Calculated properties

* substitutional La on the Hf site in the Mo(110)/m-HfO2(010)/Mo(110) metal–insulator–metal stack, monoclinic HfO2 region, 5.4 Å away from the last atomic plane of the electrode at interface 1, bonded to 7×O, 9.4×10¹³ cm⁻²: r2SCAN meta-GGA (remark: one site in one model; not checked against measurements) defect formation energy with EF fixed at the electrode's Fermi level and bulk dhcp La and hcp Hf as reservoirs 1.01 eV
* interstitial C in a stack of monoclinic HfO2(010) between TiN(001) electrodes with 3.7 more O per nm², in the electrode's outer plane at interface 1, 9.4×10¹³ per cm²: DFT (PBEsol) (remark: one site in one model; not checked against measurements) formation energy at the electrode's Fermi level (against graphite) 1.91 eV
* La substituting for Hf in a stack of a-HfO2 and a-SiO2 between TiN(001) electrodes, with 1.7 extra O per nm², 8.7 Å from the electrode's outer plane at interface 1 (with the amorphous HfO2) and 3.5 Å from the boundary between the oxides, in the amorphous HfO2, at a site bonded to 7 O, 8.6×10¹³ per cm²: LAK (remark: one site in one model; includes a wider rearrangement of the stack; a lone defect's would differ; not checked against measurements) defect formation energy with EF fixed at the electrode's Fermi level and bulk dhcp La and hcp Hf as reservoirs -0.42 eV
* Cl_O in a-Al2O3 between ruthenium electrodes with (0001) surfaces, in a-Al2O3, 8.4 Å from the outermost atomic plane of the electrode at interface 1, coordinated by 3 Al, 10.5×10¹³ cm⁻²: HSE06 hybrid DFT (remark: one site in one model; includes another atom's leaving its site; includes a wider rearrangement of the stack; a lone defect's would differ; run without spin; not checked against measurements) defect formation energy at the electrode Fermi level, referenced to Cl2 and O2 molecules 1.00 eV
* Hf replacing Al in the Mo(110) / a-Al2O3 / Mo(110) stack with 6.2 O atoms per nm² in excess, 2.3 Å from the electrode's outer plane at interface 1, at a site bonded to 5 O, 8.9×10¹³ per cm²: r2SCAN meta-GGA (remark: one site in one model; not checked against measurements) formation energy at the electrode's Fermi level (against hcp Hf and fcc Al) -0.59 eV